{"formula": "Al3As2CuSe2", "sg": "P-4m2", "xc": "DFT-r2SCAN", "theoretical band gap [eV]": 1.4}
{"formula": "CuRh5Zn6", "sg": "Immm", "xc": "DFT-r2SCAN", "colour CIELAB (L*)": 80, "colour CIELAB (a*)": -1, "colour CIELAB (b*)": 4, "colour CIELAB (C*)": 4}
{"formula": "Sr2RuCu3Ge4", "sg": "P-4m2", "xc": "DFT-r2SCAN", "formation energy [eV per atom]": -0.4}
{"formula": "BaCo2F6", "sg": "P-31m", "xc": "r²SCAN+U", "electron density of states mass [m_e]": 27, "effective density of conduction states at 300 K [per cm³]": 3.5e+21, "distance to the next conduction band of its spin [eV]": 0.00, "distance to the conduction bottom of the other spin [eV]": 0.34, "hole mass [m_e]": 30, "hole density of states mass [m_e]": 15}
{"formula": "FeGa3Zr3", "sg": "C2/m", "xc": "DFT-r2SCAN", "magnetic moment [μB per atom]": 0.0}
{"formula": "Fe4MoNb", "sg": "F-43m", "xc": "DFT-r2SCAN", "interband ε2 (3 eV)": 18, "interband ε2 (5 eV)": 10}
{"formula": "Ag2Au2Sb", "sg": "P4/mbm", "xc": "DFT-r2SCAN", "colour CIELAB (L*)": 89, "colour CIELAB (a*)": -3, "colour CIELAB (b*)": 6, "colour CIELAB (C*)": 7}
{"formula": "V6WRu", "sg": "Amm2", "xc": "DFT-r2SCAN", "elastic constant (C44) [GPa]": 42.1, "elastic constant (C55) [GPa]": 89.8, "elastic constant (C66) [GPa]": 32.8}